Ag at the coincidence interface of Cu(111) with Al-terminated wurtzite AlN(0001), one solute atom per 0.72 nm², matched at 13:9 surface cells, rotated by 13.9°, AlN strained by -2.2% and -2.2%; r2SCAN meta-GGA (remark: not checked against measurements; an idealized interface, with no sites tried inside the AlN); segregation energy from a substitutional site in bulk Cu (negative if bound) (most stable site) -0.27 eV
Cl at the fcc Cu Σ27(115)[11̄0] symmetric tilt grain boundary, on a Cu site at a distance of 0.7 Å from the grain boundary plane, 1 solute atom per 1.00 nm² of boundary; r2SCAN meta-GGA (remark: this method missed its lab check); segregation energy from a substitutional site in bulk Cu (negative if bound) -0.30 eV
Pd at the coincidence interface of Cu(111) with Ta-terminated WC-type TaN(0001), one solute atom per 0.66 nm², matched at 4:3 surface cells, rotated by 30°, TaN strained by -0.6% and -0.6%; r2SCAN meta-GGA (remark: not checked against measurements; an idealized interface, with no sites tried inside the TaN); segregation energy from a substitutional site in bulk Cu (negative if bound) (most stable site) -0.18 eV
Mn at the coincidence interface of Cu(111) with Si-terminated 3C-SiC(111), one solute atom per 0.72 nm², matched at 13:9 surface cells, rotated by 13.9°, SiC strained by -1.4% and -1.4%; r2SCAN meta-GGA (remark: not checked against measurements; an idealized interface, with no sites tried inside the SiC); segregation energy from a substitutional site in bulk Cu (negative if bound) (most stable site) -0.31 eV
Ag at the Cu(111)/TiN(111) coincidence interface with Ti-terminated TiN, substituting at the most open Cu lattice site, areal density one solute per 0.66 nm², 4:3 cell matching, rotation angle 30°, TiN in-plane strains of -2.4% and -2.4%; r2SCAN meta-GGA (remark: not checked against measurements; an idealized interface, with no sites tried inside the TiN); segregation energy from a substitutional site in bulk Cu (negative if bound) -0.03 eV
Fe at the Cu(111)/β-Si₃N₄(0001) coincidence interface, 1 solute per 0.50 nm², 9:1 surface unit cell match, twist angle 0°, Si₃N₄ strain -0.3% and -0.3%; r2SCAN meta-GGA (remark: not checked against measurements; an idealized interface, with no sites tried inside the Si3N4); segregation energy from a substitutional site in bulk Cu (negative if bound) (most stable site) -0.52 eV
Si at the coincidence interface of Cu(111) with Ru(0001), one solute atom per 0.72 nm², matched at 13:12 surface cells, rotated by 16.1°, Ru strained by -2.7% and -2.7%; RPBE (remark: not checked against measurements; an idealized interface, with no sites tried inside the Ru); segregation energy from a substitutional site in bulk Cu (negative if bound) (most stable site) -0.51 eV
Ti at the coincidence interface between Cu(111) and bcc Ta(110), substituting on the most compressed Cu site, one solute atom per 0.78 nm², matched at 14:10 surface cells, rotated by 10.2°, Ta strained by 3.1% and -2.7%; r2SCAN meta-GGA (remark: not checked against measurements; an idealized interface, with no sites tried inside the Ta); segregation energy from a substitutional site in bulk Cu (negative if bound) -0.05 eV
Mg at the coincidence interface of Cu(111) with two sheets of graphene, one solute atom per 0.66 nm², matched at 12:13 surface cells, rotated by 16.1°, graphene strained by -1.5% and -1.5%; rev-vdW-DF2 (remark: not checked against measurements; an idealized interface, with no sites tried inside the graphene); segregation energy from a substitutional site in bulk Cu (negative if bound) (most stable site) -0.47 eV
P at the Cu(111)/Ta₂N(0001) coincidence interface (trigonal Ta₂N, Ta-terminated), 1 solute per 0.72 nm², 13:9 surface unit cell match, twist angle 13.9°, Ta₂N strain -1.2% and -1.2%; DFT (PBEsol) (remark: not checked against measurements; an idealized interface, with no sites tried inside the Ta2N); segregation energy from a substitutional site in bulk Cu (negative if bound) (most stable site) -0.87 eV
Zn at the Cu/SiO₂ coincidence phase boundary, (111) plane of Cu against the O-terminated (0001) plane of α-quartz SiO₂, substituting at the most open Cu lattice site, areal density one solute per 0.66 nm², 4:1 cell matching, rotation angle 0°, SiO₂ in-plane strains of 2.8% and 2.8%; r2SCAN meta-GGA (remark: not checked against measurements; an idealized interface, with no sites tried inside the SiO2); segregation energy from a substitutional site in bulk Cu (negative if bound) -0.16 eV